Computed values

Crystal; Symmetry; Case; Theory; Remark; Formation energy [eV]
NbWMo6; P4/mmm, no. 123; Vac_Mo[0] defect (site 3 of 3), 32-atom host supercell, chemical potentials taken from the elemental phases; hybrid DFT (HSE06); doubtful: it includes the strain energy of another functional's geometry; 3.97
SnSi15; P3m1, no. 156; Si_i[0] defect, supercell size: 64 atoms, chemical potential limit: Si-rich; DFT (r2SCAN); doubtful: a label or description may not fit the structure that was computed; 2.95
SrBi2ZrO6; R3, no. 146; Bi_Sr[0] defect, 40-atom host supercell, chemical potentials taken from the elemental phases; rev-vdW-DF2; doubtful: it includes the strain energy of another functional's geometry; 5.37
Mg4Pd3; R-3; neutral Pd vacancy, 28-atom cell, Mg-rich; SOGGA; -; 0.27
Nb2CrMn; P4/mmm, no. 123; Vac_Cr[0] defect, 32-atom host supercell, chemical potentials taken from the elemental phases; DFT (PBEsol); -; 1.71
RbCd4P2As; R-3m, no. 166; Vac_P[0] defect, 32-atom host supercell, chemical potentials taken from the elemental phases; BEEF-vdW; doubtful: it includes the strain energy of another functional's geometry; 1.30
NaSr3RuO6; R-3c, no. 167; Vac_Na[0] defect, 44-atom host supercell, chemical potentials taken from the elemental phases; DFT (r2SCAN); "not the ground state; doubtful: two programs disagree under PBEsol"; 3.39
Mg6AuBi2; P-62m, no. 189; Au_Bi[0] defect, 27-atom host supercell, chemical potentials taken from the elemental phases; PET-OMat-S (machine-learned potential); -; -0.56